Simulation summary

Calculations on the surface reaction SiCl4_ad → SiCl3_ad + Cl_ad on Si-terminated Mo3Si(110) in the presence of 11.8 coadsorbed N per nm² (lateral cell area: 1.35 nm²) with harmonic transition-state theory on optB88-vdW//rev-vdW-DF2 (remark: the same calculation in rev-vdW-DF2 missed its lab check on clean surfaces' barriers; the surface itself rearranges; the layer rearranges into a higher form than its reference, and a lower one may exist; the layer rearranges into a lower form than its reference; the layer has a lower arrangement that the search missed; counts from the reactant's rearranged layer; may include a further rebuilding of the surface) yield a log10 of the site-normalized backward rate constant in s⁻¹ at unit coverages, 300 °C of -7.5.

Calculations on the gas-phase ligand exchange MoH2Cl3 + BH3 → MoH3Cl2 + BH2Cl with r²SCAN-D4//ωB97X-D3(BJ) (remark: not checked against measurements) yield a Δ_rH(298 K) of 3.2 kJ mol⁻¹.

With PBEsol on rescaled r²SCAN geometries, we obtain for carbon trapped by the hafnium vacancy in hexagonal HfB2 in P6/mmm (3 B neighboring C, with off-lattice displacement of host B) (remark: not checked against measurements) a vacancy trapping energy of interstitial carbon neglecting zero-point energy (positive when trapping is favorable) of 1.79 eV and an E_b(C–vacancy) for interstitial C (positive = bound, incl. r²SCAN ZPE) of 1.84 eV.

With RPBE on r²SCAN geometries, we obtain for one impact of a neutral 50 eV Ar atom on (100) face of TiN with no adsorbed species (incident at 55° from the normal, on a line that passes 1.89 Å from N at the top and 1.72 Å from Ti 0.2 Å below the top, slab at 0 K, at the moment of the greatest force on the projectile) (remark: not checked against measurements; one trajectory, not a mean) a potential energy relative to the slab at rest and the projectile at infinity of 16.06 eV.

With PBEsol at r²SCAN's lattice, we obtain for boron substituting for gallium neighboring an arsenic vacancy defect in GaAs (charge +1, Cs symmetry, local vibrational mode: the 3rd highest of 3) a vibrational wavenumber in the harmonic approximation using a cell with 64 sites and a single k point of 342 cm-1.

With HSE06 on r²SCAN geometries, we obtain for an O atom (bonded to 3 Ga at 1.82 to 2.02 Å) in amorphous indium-gallium oxide (1:5 In:Ga) (pristine, quenched model 4) (remark: such values missed their lab check; a learned potential made the glass) an electric quadrupole coupling constant C_Q of the O-17 nucleus of 4.61 MHz.

Calculations on the surface reaction SiH2I2_ad → SiHI2_ad + H_ad on Si-terminated CoSi2(111) in the presence of 5.4 coadsorbed Co per nm² (lateral cell area: 1.12 nm²) with rev-vdW-DF2 (remark: this method missed its lab check on clean surfaces' barriers; an adsorbed state may be short-lived; it may split as it lands; no saddle was found on the path) yield an E_max(proposed path) − E(adsorbed reactant) of 0.02 eV.

With r²SCAN+rVV10, we obtain for the band of the wag of GeH2 bonded to C and Si (mixed with the rock of CH3 bonded to Ge; one mode per cell) at the reacting site after the step GeH3CH3(g) → GeH2CH3* + H* (at the two atoms of one dimer (bare Si and bare Si)) on clean Si(001)-2×1 (2.4 nm² cell) (remark: the product may have lower forms) a band position (harmonic approximation) of 646 cm-1 and a harmonic frequency ω of the deuterated analog (D for H) of 463 cm-1.

Calculations on an O atom (neighbours In at 2.11 Å (which has 5 O), In at 2.16 Å (6 O), In at 2.31 Å (6 O), In at 2.36 Å (6 O)) in amorphous indium-zinc oxide (5:1 In:Zn) (defect-free, melt-quenched sample 3, broadened by 1 eV, energy scale aligned to the experimental peak of ZnO) with LAK with a full core hole on r²SCAN geometries (remark: not checked against measurements; a learned potential made the glass) yield an O K-edge absorption cross section at the 1st of 3 peaks of 0.95 Mb, a X-ray absorption cross-section σ at the 2nd of 3 O K-edge peaks of 0.76 Mb and an O K-edge absorption cross section at the 3rd of 3 peaks of 0.33 Mb.

Calculations on the reaction Ni(acac)* → Ni* + acac* on Al-terminated NiAl(100) (acac: acetylacetonate) with RPBE//rev-vdW-DF2 (remark: this method puts whole depositions too far uphill) yield a reaction energy for separately adsorbed reactants and products of -0.31 eV.

With rev-vdW-DF2, we obtain for an adlayer of CO on Al/Cu-terminated θ-CuAl2(101) (1.41 nm² cell) (remark: the surface itself rearranges; at best metastable in rev-vdW-DF2) a surface work function at 14.9 adsorbates/nm² of 4.76 eV and an average Bader charge per adsorbate at a coverage of 14.9 nm⁻² of -1.02 e.

With HSE06 on r²SCAN geometries, we obtain for an H atom (neighbours In at 1.90 Å (which has 5 O), In at 2.29 Å (5 O), In at 2.33 Å (5 O); nearest O at 2.61 and 2.62 Å) at an O vacancy holding one H (charge +1; as H on metal; the missing O was bonded to 4 In; nearest metals In at 2.2 Å, In at 2.2 Å, In at 2.4 Å, In at 2.6 Å and In at 3.6 Å) in amorphous indium-gallium oxide (2:1 In:Ga) (remark: such values missed their lab check, which had only other elements; a learned potential made the glass) a ²H C_Q of 0.032 MHz and an EFG asymmetry parameter η of 0.61.

With r²SCAN-D4/SMD//B3LYP-D4, we obtain for HF-induced Sn–O bond scission in SnF3-OSi(OH)3 (a cluster representing tin silicate) in water (3 additional explicit water molecules, 1 M etchant, pathway in which the metal first binds the incoming group) (remark: this method missed its lab check; the change with temperature is unreliable; the metal has fewer neighbors than in many solids, so may react far more easily than its film; the metal may hold too few waters; ωB97M-V's barriers on metals are below measured ones; forms with a further bridge, which can be much lower, were left out) a log10 of the Eyring rate constant per bond (s⁻¹) at 80 °C and 1 M etchant of 4.6.

Calculations on lanthanum substituting for zirconium in zircon-type ZrSiO4 (charge -1, atom: O with 1 Si at 1.60 Å, 1 Zr at 2.16 Å and 1 La at 2.32 Å, 2.3 Å from the defect) with PBEsol ΔSCF on r²SCAN geometries (remark: such values missed their lab check) yield an O 1s core-level shift relative to the perfect crystal of -0.62 eV.

Calculations on polar orthorhombic (Pca21) ZrO2 with Zn on 3.12% of the cation sites and compensating vacancies on 1.56% of the O sites ((001) film at +2% biaxial strain, one quasi-random Zr31ZnO63 cell, uniform polarization reversal with the polar and spacer layers swapping roles) with r2SCAN meta-GGA (remark: not checked against measurements) yield a ferroelectric switching barrier of 12.6 meV per formula unit, an energy of the switched state relative to the initial state, with the dopant sites unchanged of 10.6 meV per formula unit and a ferroelectric polarization P_s along c, half of the total reversal 2P_s of 37.8 μC/cm2.

With TASK on r²SCAN+rVV10 geometries, we obtain for Te-site-doped 2H-MoTe2 (P63/mmc) with an atomic ratio I/(Te + I) of 1% (2.6×10²⁰ cm⁻³) (layered bulk, neutral dopants in a periodic supercell, undoped r2SCAN+rVV10 lattice parameters, without SOC) (remark: the same calculation in HSE06 missed its lab check) an optical effective mass along the c axis (undoped host, rigid bands, same electron concentration) of 1.10 m₀ and an optical effective mass perpendicular to the c axis (undoped host, rigid bands, same electron concentration) of 0.583 m₀.